crystal; system; method; remark; result
the aqueous cleavage of the In-As bond of In(OH)2(H2O)-AsH2 (a cluster model of InAs) by HBr; 3 further explicit waters, etchant at 1 mol/L, its parts already together, a path on which the metal first binds the new group; DLPNO-CCSD(T)/CBS//B3LYP-D4 plus ωB97M-V/SMD solvation; "this method missed its lab check; includes the metal's uptake of water; the metal may hold too few waters"; "relative Gibbs energy of TS1 (In-Br formation, 25 °C, separated reactants taken as zero) -37.2 kJ/mol; Gibbs free energy of the second intermediate (bond intact, new non-water ligand on the metal) relative to the separated reactants at 25 °C -20.3 kJ/mol; relative free energy of the product complex (PC) at 25 °C, with the sum of the isolated reactants set to zero -27.6 kJ/mol"
aqueous oxidation of the Si-H bond of Si(SiH3)(PH2)(OH)-H (a cluster model of silicon with phosphorus) by peracetic acid; 3 extra explicit H2O, [etchant] = 1 M, multistep oxidation pathway; PBE0-D3(BJ)/SMD//B3LYP-D4; "this method missed its lab check; in ωB97M-V/SMD it lies below a neighboring minimum, so is no barrier from that side"; Gibbs free energy of the first transition state (Si-O bond formation and H transfer) relative to the separated reactants at 25 °C 62.0 kJ/mol
aqueous Si-Si bond oxidation reaction Si(SiH3)F2-SiH3 + H2O2 (cluster model of silicon); 6 extra explicit H2O, [etchant] = 1 M, multistep oxidation pathway; r2SCAN-D4/SMD//B3LYP-D4; "this method missed its lab check; in ωB97M-V/SMD it lies below a neighboring minimum, so is no barrier from that side"; Gibbs free energy of the first transition state (Si-O bond formation and H transfer) relative to the separated reactants at 25 °C 17.6 kJ/mol
cleavage of the Si-O bond in the hydrogen silsesquioxane model cluster SiH(OSiH3)2-OSiH3 by aqueous HF2⁻; 3 extra explicit H2O, [etchant] = 1 M, associative pathway; ωB97M-V/C-PCM//B3LYP-D4; "this method missed its lab check; no saddle was found, so a constrained structure stands in for it"; relative Gibbs energy of TS1 (Si-F formation, 25 °C, separated reactants taken as zero) 45.7 kJ/mol